Simulation summary

Compound & Symmetry & Case & Method & Density of states within about 0.4 eV of the Fermi energy [states/eV per atom] \\
\hline
Ti₆BSi₂ & P6̄2m & neutral vacancy on the titanium sublattice (11-fold site), 27 atoms per supercell & DFT (PBE) & 0.901 \\
TaTeF₂ & P4/mmm & antimony incorporated on the tellurium sublattice, site fraction 1/8 & rSCAN & 0.527 \\
HfNbTa₆Si₈ & Amm2 & - & LDA (VWN) & 0.440 \\
LaPtGa & P6̄2m & - & DFT (r2SCAN) & 0.573 \\
Al₃In₃S₇ & Pm & - & DFT (PBEsol) & 0.143 \\
SnGeSi & P3m1 & gallium incorporated on the tin sublattice (next to 3 Ge and 1 Si), with 25% gallium & DFT (PBE) & 0.191 \\
SnMoS₂Se₂ & P3m1 & neutral sulfur-on-molybdenum antisite defect (site 1 of 2), 36 atoms per supercell & DFT-LDA & 0.307 \\
HfZr & P6̄m2 & tantalum incorporated on the hafnium sublattice, site fraction 1/18 & DFT (PBE) & 0.991 \\